r²SCAN+rVV10 gives the band of the skeletal bend at C bonded to O and Ru (mixed with the skeletal bend at Ru bonded to two C and three O; the higher in wavenumber of 2 such; 2 modes per cell) at the reacting site after the step O-Ru(C5H5)(CO)2* + H2O → O-Ru(OH)(CO)2* + CpH (earlier: RuCpEt(CO)2 binds at O-H and loses Et as C2H6) on α-cristobalite SiO2(101) with 4.9 single silanols per nm² (1.6 nm² cell) (remark: not checked against measurements; the product may have lower forms) a surface-normal component of the infrared intensity per cell of 1.8 km/mol.